Computed values

compound; space group; case; method; remark; result
gallium nitride GaN; -; Ga self-interstitial, μ_tot(q = +3) = 0 μB, μ_tot(q = +2) = 1 μB; HISS; such values missed their lab check; "0 K emission peak width (FWHM) for capture of a CBM electron by the +3 charge state 0.44 eV; emission FWHM at 0 K for hole capture in charge state +2 0.42 eV"
monoclinic Ga2O3; -; H interstitial neighboring a vacancy on the O sublattice, O site with Ga coordination number 4 and average bond distance 2.01 Å, supercell moment 0 μB for charge +3, 1 μB for charge +2, metastable atomic arrangement for charge +2; HSE; "one charge is never the lowest (negative U); the pair isn't bound at some charges; the host also self-traps holes; such values missed their lab check"; emission FWHM at 0 K for hole capture in charge state +2 0.45 eV
monoclinic HfO2; P21/c; N interstitial, μ_tot(q = 0) = 1 μB, μ_tot(q = -1) = 0 μB; HSE; "the host also self-traps holes; such values missed their lab check"; emission FWHM at 0 K for hole capture in charge state -1 0.54 eV
beta-Si3N4; -; N on the Si site, μ_tot(q = -1) = 0 μB, μ_tot(q = -2) = 1 μB; HISS; such values missed their lab check; "0 K emission peak width (FWHM) for capture of a CBM electron by the -1 charge state 0.70 eV; emission FWHM at 0 K for hole capture in charge state -2 0.76 eV"
low quartz (SiO2); -; P-on-O substitution, μ_tot(q = 0) = 1 μB, μ_tot(q = -1) = 0 μB; HISS; such values missed their lab check; "0 K emission peak width (FWHM) for capture of a CBM electron by the 0 charge state 0.62 eV; emission FWHM at 0 K for hole capture in charge state -1 0.63 eV"
4H-SiC; -; Mo-on-Si substitution, quasi-cubic Si site, spin moment 2 μB in charge state 0 and 3 μB in charge state -1; r²SCAN; "the spin is unsure; one charge would lose its carrier to a band; such values missed their lab check"; emission FWHM at 0 K for hole capture in charge state -1 0.36 eV
Si; -; substitutional vanadium impurity, μ_tot(q = 0) = 1 μB, μ_tot(q = -1) = 2 μB; DD-r2SCAN; "the spin is unsure; such values missed their lab check"; "0 K emission peak width (FWHM) for capture of a CBM electron by the 0 charge state 0.07 eV; emission FWHM at 0 K for hole capture in charge state -1 0.07 eV"
zinc-blende Si0.5Ge0.5; -; C interstitial, chemically ordered alloy, total spin moment of 0 μ_B in the 0 charge state and 1 μ_B in the -1 charge state; HISS; such values missed their lab check; "0 K emission peak width (FWHM) for capture of a CBM electron by the 0 charge state 0.04 eV; emission FWHM at 0 K for hole capture in charge state -1 0.13 eV"
cubic diamond (C); -; substitutional Be impurity, μ_tot(q = 0) = 2 μB, μ_tot(q = -1) = 1 μB; DD-r2SCAN; "the spin is unsure; such values missed their lab check"; emission FWHM at 0 K for hole capture in charge state -1 0.40 eV
alpha-Al2O3; R-3c; P-on-Al substitution, μ_tot(q = -3) = 1 μB, μ_tot(q = -4) = 0 μB; HISS; "one charge is never the lowest (negative U); an unsure charge correction; such values missed their lab check"; emission FWHM at 0 K for hole capture in charge state -4 0.68 eV
m-ZrO2; -; Ru-on-Zr substitution, total magnetization (μB): 1 for q = -3, 0 for q = -4, metastable minimum for q = -4; HISS; "one charge is never the lowest (negative U); it has rearranged away from the named sites; the host also self-traps holes; such values missed their lab check"; emission FWHM at 0 K for hole capture in charge state -4 0.47 eV
ordered Hf0.5Zr0.5O2; Pc; W-on-Hf substitution, μ_tot(q = -5) = 1 μB, μ_tot(q = -6) = 0 μB; DD-r2SCAN; "one charge is never the lowest (negative U); the same atoms are lower as another defect; a lower electronic state was found; an unsure charge correction; the host also self-traps holes; such values missed their lab check"; emission FWHM at 0 K for hole capture in charge state -6 0.43 eV
wurtzite ZnO; P63mc; N on O's site, net spin 1 μB at charge 0 and 0 μB at charge -1; DD-r2SCAN; "this level is far from its measurements; such values missed their lab check"; emission FWHM at 0 K for hole capture in charge state -1 0.39 eV
bixbyite In2O3; -; vacancy on the O sublattice, μ_tot(q = +2) = 0 μB, μ_tot(q = +1) = 1 μB; HSE; "the host also self-traps holes; such values missed their lab check"; emission FWHM at 0 K for hole capture in charge state +1 0.39 eV
indium gallium zinc oxide InGaZnO4; P2/m; vacancy on the Zn sublattice, cation-ordered structure, total magnetic moment 0 μB for q = 0 and 1 μB for q = -1, metastable configuration at q = 0; r²SCAN; "one charge is never the lowest (negative U); may be a broken-symmetry spin state; such values missed their lab check"; 0 K emission peak width (FWHM) for capture of a CBM electron by the 0 charge state 0.34 eV
zircon-type HfSiO4; -; vacancy on the Si sublattice, total magnetization (μB): 1 for q = -3, 0 for q = -4, metastable minimum for q = -3; DD-r2SCAN; "one charge is never the lowest (negative U); an unsure charge correction; such values missed their lab check"; 0 K emission peak width (FWHM) for capture of a CBM electron by the -3 charge state 0.60 eV
aluminum nitride AlN; -; vacancy on the Al sublattice neighboring a Be-on-Al substitution, μ_tot(q = +2) = 2 μB, μ_tot(q = +1) = 1 μB; r²SCAN; "the same atoms are lower as another defect; such values missed their lab check"; 0 K emission peak width (FWHM) for capture of a CBM electron by the +2 charge state 0.48 eV
indium phosphide InP; -; Ga-on-P substitution, μ_tot(q = +1) = 3 μB, μ_tot(q = 0) = 2 μB; DD-r2SCAN; "the same atoms are lower as another defect; the spin is unsure; such values missed their lab check"; "0 K emission peak width (FWHM) for capture of a CBM electron by the +1 charge state 0.17 eV; emission FWHM at 0 K for hole capture in charge state 0 0.15 eV"